Computed values

At the PET-OMat-S (machine-learned potential) level, VNbC2 (P-6m2) shows a Voigt–Reuss–Hill shear modulus of 72.32 GPa, an E$_{VRH}$ of 195.8 GPa, an elastic stiffness c11 of 297.1 GPa, an elastic stiffness c12 of 254.4 GPa, an elastic stiffness c13 of 88.04 GPa and an elastic stiffness c33 of 555.5 GPa.